DFT results

Compound	System	Theory	Remark	Result
Mo(110), with half a layer of O in threefold hollows (2×1)	W atom (in Cl4W; bonded to 4 Cl, and to 2 O of the surface) of reacted WCl5 (split into Cl4W (on Mo and O) and Cl (on Mo)), coverage 0.89 per nm²	r2SCAN ΔSCF on r2SCAN+rVV10 geometries	not checked against measurements; other products may be lower; about the mean of a spin-split line; may include a change of magnetic state; less sure for a transition metal in a compound	XPS chemical shift of W 4f7/2 vs. W bonded to 6 F in WF₆(g) (adsorbate-free surface work function added) -8.04 eV; final-state (FS) term of the W 4f7/2 CLS (ref. W bound to 6 F in WF₆ gas, adsorbate-free surface WF added) -4.58 eV
SiH₃SiH₂ on EtCp-covered Co/Si-terminated CoSi(100) (1.9 EtCp per nm²)	in-plane cell area 1.56 nm²	optB88-vdW//rev-vdW-DF2	the same calculation in rev-vdW-DF2 missed its lab check on clean surfaces; the clean surface's cell may differ in width	E_ads − E_ads(clean surface), positive if weaker -0.05 eV